{"formula": "ordinary near-interfacial Si–Si bond in a SiO2-on-Si0.5Ge0.5(001) stack (Si0.5Ge0.5 strained to a∥ = a_Si)", "case": "1.6 angstroms inside the Si0.5Ge0.5 from interface 1", "xc": "r²SCAN", "remark": "one site in one model; shallow levels aren't counted", "charge state stable throughout the band gap of Si0.5Ge0.5 [e]": 0.00}